{"formula": "Cd2Co3Cu3N2", "sg": "No. 115", "case": "+2.4% biaxial strain in the (001) plane, other dimensions held", "xc": "PBE", "⟨dNN⟩ [Å]": 2.130, "shortest Co–neighbor distance in the first coordination shell [Å]": 1.900, "maximum first-shell bond length around cobalt [Å]": 1.996}
{"formula": "MnNi2Al", "sg": "Fm-3m", "case": "+3% uniaxial strain along [001], other dimensions held", "xc": "PBEsol", "⟨dNN⟩ [Å]": 2.498, "shortest Al–neighbor distance in the first coordination shell [Å]": 2.498, "maximum first-shell bond length around aluminum [Å]": 2.498}
{"formula": "Al6NbTi", "sg": "No. 12", "case": "-3.6% biaxial strain in the (100) plane, other dimensions held", "xc": "PBEsol", "⟨dNN⟩ [Å]": 2.598, "shortest Al–neighbor distance in the first coordination shell [Å]": 2.584, "maximum first-shell bond length around aluminum [Å]": 2.856}
{"formula": "MoNi", "sg": "No. 123", "case": "on the lattice of NiFe", "xc": "PBEsol", "⟨dNN⟩ [Å]": 2.482, "Mo-site bond length averaged over the 12 nearest neighbours [Å]": 2.487}
{"formula": "InO6Sr2Ta", "sg": "No. 87", "case": "on the lattice of Sr2GaTaO6", "xc": "PBEsol", "⟨dNN⟩ [Å]": 2.058, "In-site bond length averaged over the 6 nearest neighbours [Å]": 2.072}
{"formula": "Ca2HfO6Sn", "sg": "No. 123", "case": "on the lattice of Sr2HfSnO6", "xc": "PBEsol", "⟨dNN⟩ [Å]": 2.200, "Ca-site bond length averaged over the 12 nearest neighbours [Å]": 2.885}
{"formula": "Ba2YNbO6 (barium yttrium niobate)", "sg": "No. 225", "case": "+1% biaxial strain in the (111) plane, other dimensions held", "xc": "PBE", "⟨dNN⟩ [Å]": 2.240, "shortest Nb–neighbor distance in the first coordination shell [Å]": 2.017, "maximum first-shell bond length around niobium [Å]": 2.017}
{"formula": "Al2SeS", "case": "sheet", "xc": "PBEsol", "⟨dNN⟩ [Å]": 2.383, "separation of the outermost nuclei along the surface normal [Å]": 4.842, "lattice parameter along the a axis [Å]": 3.632, "Al-site bond length averaged over the 4 nearest neighbours [Å]": 2.433}
{"formula": "A-lanthanum sesquioxide", "case": "+2% uniaxial strain along [0001], other dimensions held", "xc": "PBE", "⟨dNN⟩ [Å]": 2.450, "shortest La–neighbor distance in the first coordination shell [Å]": 2.371, "maximum first-shell bond length around lanthanum [Å]": 2.762}
{"formula": "GeSiO4", "sg": "Cmmm", "case": "+2.4% uniaxial strain along [100], other dimensions held", "xc": "PBE", "⟨dNN⟩ [Å]": 1.841, "shortest O–neighbor distance in the first coordination shell [Å]": 1.806, "maximum first-shell bond length around oxygen [Å]": 1.961}
{"formula": "Li3Ga", "sg": "Fm-3m", "case": "+1% uniaxial strain along [111], other dimensions held", "xc": "PBE", "⟨dNN⟩ [Å]": 2.766, "shortest Ga–neighbor distance in the first coordination shell [Å]": 2.766, "maximum first-shell bond length around gallium [Å]": 2.790}
{"formula": "HfSSi", "sg": "No. 129", "case": "on the lattice of HfSiSe", "xc": "PBE+D3(BJ)", "⟨dNN⟩ [Å]": 2.638, "S-site bond length averaged over the 4 nearest neighbours [Å]": 2.692}
{"formula": "Al9NbZr2", "sg": "No. 12", "case": "on the lattice of Ti2NbAl9", "xc": "r²SCAN", "⟨dNN⟩ [Å]": 2.685, "Zr-site bond length averaged over the 12 nearest neighbours [Å]": 2.823}
{"formula": "Ag5CuSn2", "sg": "No. 25", "case": "-3% biaxial strain in the (100) plane, other dimensions held", "xc": "PBE", "⟨dNN⟩ [Å]": 2.846, "shortest Ag–neighbor distance in the first coordination shell [Å]": 2.806, "maximum first-shell bond length around silver [Å]": 2.996}
{"formula": "AsTe", "sg": "No. 225", "case": "+1% biaxial strain in the (001) plane, other dimensions held", "xc": "PBEsol", "⟨dNN⟩ [Å]": 2.925, "shortest Te–neighbor distance in the first coordination shell [Å]": 2.925, "maximum first-shell bond length around tellurium [Å]": 2.954}
{"formula": "F6K2NaSc", "sg": "No. 123", "case": "+1.6% biaxial strain in the (110) plane, other dimensions held", "xc": "PBE", "⟨dNN⟩ [Å]": 2.264, "shortest Sc–neighbor distance in the first coordination shell [Å]": 1.990, "maximum first-shell bond length around scandium [Å]": 2.174}
{"formula": "CdSnP2 (cadmium tin diphosphide)", "sg": "No. 156", "case": "+1.5% uniaxial strain along [11-20], other dimensions held", "xc": "PBEsol", "⟨dNN⟩ [Å]": 2.511, "shortest Cd–neighbor distance in the first coordination shell [Å]": 2.496, "maximum first-shell bond length around cadmium [Å]": 2.648}
{"formula": "thenardite (disodium sulfate)", "case": "+4.5% biaxial strain in the (001) plane, other dimensions held", "xc": "PBEsol", "⟨dNN⟩ [Å]": 1.744, "shortest O–neighbor distance in the first coordination shell [Å]": 1.499, "maximum first-shell bond length around oxygen [Å]": 1.499}
{"formula": "TiSe2", "case": "sheet, +0.5% biaxial strain in its plane", "xc": "PBE", "⟨dNN⟩ [Å]": 2.568, "separation of the outermost nuclei along the surface normal [Å]": 3.086, "shortest Ti–neighbor distance in the first coordination shell [Å]": 2.568, "maximum first-shell bond length around titanium [Å]": 2.568}
{"formula": "Li3As", "sg": "I4/mmm", "case": "on the lattice of Li3Sb", "xc": "PBEsol", "⟨dNN⟩ [Å]": 2.818, "As-site bond length averaged over the 8 nearest neighbours [Å]": 2.818}
{"formula": "CPbSiSn", "sg": "No. 25", "case": "on the lattice of GeSiCSn", "xc": "PBE", "⟨dNN⟩ [Å]": 2.110, "Pb-site bond length averaged over the 2 nearest neighbours [Å]": 2.531}
{"formula": "MoBr3 (molybdenum(III) bromide)", "sg": "No. 193", "case": "+1.6% biaxial strain in the (10-10) plane, other dimensions held", "xc": "PBE+D3(BJ)", "⟨dNN⟩ [Å]": 2.588, "shortest Mo–neighbor distance in the first coordination shell [Å]": 2.588, "maximum first-shell bond length around molybdenum [Å]": 2.590}
{"formula": "FeS4Sb", "sg": "No. 8", "case": "+2.25% shear strain between [010] and [001]", "xc": "PBE+D3(BJ)", "⟨dNN⟩ [Å]": 2.449, "shortest Fe–neighbor distance in the first coordination shell [Å]": 2.304, "maximum first-shell bond length around iron [Å]": 2.329}
{"formula": "CaSn3O4", "case": "sheet", "xc": "PBE", "⟨dNN⟩ [Å]": 2.191, "separation of the outermost nuclei along the surface normal [Å]": 2.221, "lattice parameter along the a axis [Å]": 4.280, "b [Å]": 7.268, "Ca-site bond length averaged over the 4 nearest neighbours [Å]": 2.240}
{"formula": "Mg3ScGaO6", "sg": "R3m", "case": "+0.75% shear strain between [1-100] and [0001]", "xc": "PBEsol", "⟨dNN⟩ [Å]": 1.966, "shortest Ga–neighbor distance in the first coordination shell [Å]": 1.900, "maximum first-shell bond length around gallium [Å]": 1.956}
{"formula": "WMoS4", "case": "sheet, -1% biaxial strain in its plane", "xc": "PBE", "⟨dNN⟩ [Å]": 2.408, "separation of the outermost nuclei along the surface normal [Å]": 3.155, "shortest Mo–neighbor distance in the first coordination shell [Å]": 2.408, "maximum first-shell bond length around molybdenum [Å]": 2.413}
{"formula": "Fe3GaZr2", "sg": "No. 194", "case": "+2.4% biaxial strain in the (10-10) plane, other dimensions held", "xc": "PBEsol", "⟨dNN⟩ [Å]": 2.593, "shortest Fe–neighbor distance in the first coordination shell [Å]": 2.400, "maximum first-shell bond length around iron [Å]": 2.961}
{"formula": "As3Nb8P5", "sg": "No. 8", "case": "+3% biaxial strain in the (001) plane, other dimensions held", "xc": "r²SCAN", "⟨dNN⟩ [Å]": 2.600, "shortest Nb–neighbor distance in the first coordination shell [Å]": 2.570, "maximum first-shell bond length around niobium [Å]": 2.691}
{"formula": "NbO8Ru2W", "sg": "No. 10", "case": "+1.6% biaxial strain in the (100) plane, other dimensions held", "xc": "PBE", "⟨dNN⟩ [Å]": 2.005, "shortest Nb–neighbor distance in the first coordination shell [Å]": 2.009, "maximum first-shell bond length around niobium [Å]": 2.036}
{"formula": "Nb5S8", "case": "sheet, +3.2% biaxial strain in its plane", "xc": "PBE", "⟨dNN⟩ [Å]": 2.498, "separation of the outermost nuclei along the surface normal [Å]": 9.404, "shortest Nb–neighbor distance in the first coordination shell [Å]": 2.475, "maximum first-shell bond length around niobium [Å]": 2.557}
{"formula": "MoO2 (molybdenum(IV) oxide)", "sg": "No. 136", "case": "on the lattice of VO2", "xc": "PBE", "⟨dNN⟩ [Å]": 1.878, "Mo-site bond length averaged over the 6 nearest neighbours [Å]": 1.941}
{"formula": "FeNi", "sg": "P3m1", "case": "on the lattice of RuNi", "xc": "PBE", "⟨dNN⟩ [Å]": 2.529, "Fe-site bond length averaged over the 12 nearest neighbours [Å]": 2.617}